{"compound": "PtPdTe₂Se₂", "space_group": "Pm, monoclinic", "system": "neutral Te_Pd, supercell size: 24 atoms, reference: pure elements", "method": "GGA-PBE", "formation energy E_f [eV]": 1.44}
{"compound": "cadmium oxide (CdO)", "space_group": "F-43m, cubic", "method": "SevenNet-l3i5 (machine-learned potential)", "longitudinal sound velocity v_l (polycrystalline) [km s⁻¹]": 4.509, "polycrystalline transverse sound velocity [km s⁻¹]": 1.785, "θ_D from elastic constants [K]": 233.6, "expt.": "CdO (NaCl structure, Fm-3m): Debye temperature 255 K (diffraction, divalent-ion scattering factors, X-ray Debye-Waller factors)"}
{"compound": "Nb4CN2", "space_group": "I-4m2", "method": "r2SCAN+SOC", "average DOS within approximately ±0.2 eV of the Fermi level [states/eV per atom]": 0.439}
{"compound": "Al₅In₃Ga₄Te₂Se₁₀", "system": "sheet", "method": "GGA-PBEsol", "remark": "doubtful", "E_vac − E_CBM [eV]": 3.91}
{"compound": "intermetallic RhCo₃Ni", "space_group": "Imm2, orthorhombic", "method": "r2SCAN+rVV10", "remark": "doubtful: it includes the strain energy of another functional's geometry", "energy of mixing ΔE_mix (reference states: RhCo₄ and RhNi₄, both in space group Immm) [meV per atom]": 0.255}
{"compound": "hematite (Fe₂O₃)", "system": "P_O, 8.33% P doping", "method": "r²SCAN", "length of lattice vector a [Å]": 5.091, "lattice constant c [Å]": 14.05, "⟨d⟩ from the doped site to its 4 NNs [Å]": 2.237, "ΔV_atom/V_atom [%]": 1.393}
{"compound": "VSiC₂", "space_group": "P3m1, trigonal", "system": "P_C (next to 1 Si and 3 V), 12.5% P doping", "method": "GGA-PBE", "length of lattice vector a [Å]": 3.155, "lattice constant c [Å]": 5.482, "⟨d⟩ from the doped site to its 4 NNs [Å]": 2.271, "ΔV_atom/V_atom [%]": 6.091}
{"compound": "Si6Ge3CSn2", "space_group": "P1", "system": "neutral Ge vacancy (next to 1 C), 36-atom cell, from the pure elements", "method": "MACE-MPA-0 (machine-learned potential)", "formation energy E_f [eV]": 0.77}
{"compound": "sodium gold fluoride (NaAuF₄)", "space_group": "I4/mcm, tetragonal", "system": "Zn_Au, sublattice concentration 1/4", "method": "GGA-PBE", "M_tot per cell [Bohr magnetons]": 0.984, "max. atomic spin moment m_s [Bohr magnetons]": 0.198}
{"compound": "Ga₂PAs(100) slab", "space_group": "P-4m2, tetragonal", "system": "13.7-Å-thick slab", "method": "HSE06@PBE", "E_vac − E_CBM [eV]": 3.98}
{"compound": "Ti", "space_group": "Fm-3m, cubic", "system": "neutral Tiᵢ, supercell size: 36 atoms, reference: pure elements", "method": "MEAM (force field)", "formation energy E_f [eV]": 2.48}
{"compound": "MgCd3", "system": "(0001) film, about 10 Å thick", "method": "GGA-PBEsol", "work function [eV]": 4.07}
{"compound": "scandium indium oxide (ScInO₃)", "space_group": "R32, rhombohedral", "system": "neutral v_Sc, 40-atom simulation cell", "method": "GGA-PBEsol", "average displacement of first-nearest-neighbor atoms away from the defect site [Å]": 0.204, "maximum host-atom displacement [Å]": 0.275}
{"compound": "VSeTe", "space_group": "P-3m1, trigonal", "method": "PBE+D3(BJ)", "computed VBM–CBM gap [eV]": 0.00}
{"compound": "magnesium silicide (Mg₂Si)", "space_group": "Fm-3m, cubic", "system": "(110) surface plane, 4.5-Å-thick slab", "method": "SCAN", "computed VBM–CBM gap [eV]": 0.75, "expt.": "bulk Mg2Si (antifluorite, Fm-3m): band gap 0.77 eV (0 K, indirect)"}
{"compound": "4H-SiC(10-10) slab", "system": "5.4 Å layer with hydrogen surface passivation", "method": "GGA-PBE", "nucleus-to-nucleus film thickness excluding hydrogen atoms [Å]": 4.447, "shortest distance between non-H atoms [Å]": 1.886}
{"compound": "gallium aluminum nitride (GaAl₃N₄)", "space_group": "Pmc2₁, orthorhombic", "method": "GGA-PBE", "length of lattice vector a [Å]": 3.150, "cell length b [Å]": 10.91, "lattice constant c [Å]": 5.082}
{"compound": "intermetallic Ag₅AuInSn", "space_group": "I2₁2₁2₁, orthorhombic", "method": "LDA", "E_f [eV/atom]": -0.05}
{"compound": "MgPb₄Se₃Te₂", "space_group": "Cm, monoclinic", "method": "GGA-PBE", "Pb–neighbour distance averaged over the 6 closest atoms [Å]": 3.176}
{"compound": "copper gallium iodide (CuGaI₄)", "space_group": "C2/m, monoclinic", "system": "sheet, 1L nanosheet", "method": "PBEsol+D3", "computed VBM–CBM gap [eV]": 0.00}
{"compound": "HfSSe", "system": "sheet", "method": "PW91", "valence band maximum below the vacuum level [eV]": 5.88}
{"compound": "potassium tantalum niobium oxide (K₂TaNbO₆)", "space_group": "Fm-3m, cubic", "method": "PET-MAD-S 1.6 (machine-learned potential)", "energy of mixing ΔE_mix (reference states: KNbO₃ and KTaO₃, both in space group Pm-3m) [meV per atom]": 1.830}
{"compound": "NaKCl2", "space_group": "R-3m", "system": "(11-20) surface, 10.6 Å film", "method": "r²SCAN", "E_vac − E_CBM [eV]": 1.17}
{"compound": "Al₈As₇Sb", "space_group": "C2, monoclinic", "method": "HSE", "computed largest gap near E_F [eV]": 1.949, "computed ε(lowest unoccupied) − ε(highest occupied) [eV]": 1.949}
{"compound": "Suzuki-type Li6MgCl8", "space_group": "Fm-3m", "system": "neutral Cl vacancy (6-fold site), 30-atom cell, from the pure elements", "method": "GGA-PBEsol", "formation energy E_f [eV]": 4.63}
{"compound": "intermetallic CuAl₄(001) slab", "space_group": "Immm, orthorhombic", "system": "7.0-Å-thick slab", "method": "LDA", "computed VBM–CBM gap [eV]": 0.00}
{"compound": "lithium tantalum niobium oxide (Li₂TaNbO₆)", "space_group": "R3, rhombohedral", "system": "Ti_Nb, sublattice concentration 1/4", "method": "GGA-PBEsol", "length of lattice vector a [Å]": 5.129, "lattice constant c [Å]": 13.77, "⟨d⟩ from the doped site to its 6 NNs [Å]": 1.970, "ΔV_atom/V_atom [%]": -0.489}
{"compound": "MgTbPb", "space_group": "F-43m", "method": "GGA-PBEsol", "cell volume per atom [A^3/atom]": 27.9}
{"compound": "potassium silver telluride (KAgTe)", "space_group": "P4/nmm, tetragonal", "system": "(100) surface plane, 14.2-Å-thick slab", "method": "r2SCAN+D4", "computed minimum direct band gap [eV]": 1.339}
{"compound": "Ga₂TeSe", "space_group": "R3m, rhombohedral", "method": "rVV10", "cell volume per atom [A^3/atom]": 28.5}
{"compound": "CsCl-type LiPd", "space_group": "Pm-3m, cubic", "system": "Ni_Pd, sublattice concentration 1/16", "method": "GGA-PBEsol", "substitution energy E_sub [eV]": 1.19}
{"compound": "MgGeN2", "space_group": "P3m1", "system": "(11-20) surface, 6.4 Å film", "method": "GGA-PBEsol", "valence band maximum below the vacuum level [eV]": 5.08}